{"formula": "elementary step CH₃C(CH)(CH₃)NH₂* + O* → CH₃C(C)(CH₃)NH₂* + OH* on Ru(0001)", "xc": "RPBE//rev-vdW-DF2", "activation energy relative to the separately adsorbed reactants [eV]": 1.40}